{"compound": "Si3≡Si• dangling bond near the SiO₂/Si(001) interface, model 3", "system": "0.9 Å into the Si from interface 2", "method": "HISS", "remark": "one site in one model; shallow levels aren't counted", "stable charge state q for EF = EV (Si) [e]": 0.00, "stable charge state at the Si CBM [e]": -1}
{"compound": "hydrogen interstitial in melt-quenched amorphous InGaZnO₄ (3 K/ps)", "system": "168-atom sample no. 5", "method": "DD-PBE0", "remark": "a learned potential made the glass; the activation energy is too high, to judge by measurements", "migration energy for long-range transport measured from the global-minimum site, charge state +1 [eV]": 1.16}
{"compound": "amorphous SiO₂ with 4.1×10¹⁴ OH/cm²", "system": "reaction C2F3O2* + H* → CF3COOH at a full inhibitor layer of CF3COOH (bound by CF3COOH + OH* → C2O2F3* + H2O; 3.4 per nm²), 1.45 nm² cell", "method": "ωB97M-V//r²SCAN+rVV10", "remark": "r2SCAN+rVV10 missed its lab check on layers' densities and losses; one patch of a glass that a learned potential made; the slab has a lower form", "reaction energy after desorption of the gaseous product [eV]": 1.44}
{"compound": "cyclic C(CC)CCC(CH)CHCH adsorbed on the Ru(10-15) surface", "method": "r²SCAN+rVV10//rev-vdW-DF2", "remark": "the same calculation in rev-vdW-DF2 missed its lab check", "formation energy with CH₄(g) and H₂(g) as reference states [eV]": 10.08}
{"compound": "TaOF₃ → TaOF₂ + F (gas phase)", "method": "r²SCAN-D4//ωB97X-D3(BJ)", "remark": "not checked against measurements", "bond strength (BDE, 0 K) [eV]": 6.59}
{"compound": "anatase TiO₂:Be,H (1 Be replacing Ti, 2 interstitial H, 8-formula-unit cell)", "system": "lowest arrangement found, stress-free, space group P1", "method": "DD-PBE0 on r²SCAN+rVV10 geometries", "remark": "not checked against measurements", "calculated band gap Eg [eV]": 3.88}
{"compound": "gas-phase dissociative electron attachment e⁻ + TeH(tBu) → Te(tBu) + H⁻", "method": "r²SCAN-D4//ωB97X-D3(BJ)", "remark": "not checked against measurements", "thermodynamic threshold energy at 0 K [eV]": 2.01}
{"compound": "amorphous In-Ga-Zn oxide (In:Ga:Zn = 1:1:4)", "system": "Zn atom (neighbours O at 1.87, 1.97 and 1.97 Å; H at 1.68 Å; nearest metal In at 2.66 Å; 1.68 Å from the defect) at interstitial H (charge -1; as H on metal; nearest metals Zn at 1.7 Å, In at 1.8 Å, Zn at 2.6 Å, Ga at 3.2 Å and Zn at 3.2 Å)", "method": "HSE06 on r²SCAN geometries", "remark": "such values missed their lab check; a learned potential made the glass; usually not the lowest form at this charge", "electric quadrupole interaction constant C_Q(⁶⁷Zn) [MHz]": -20.6, "EFG asymmetry parameter η": 0.55}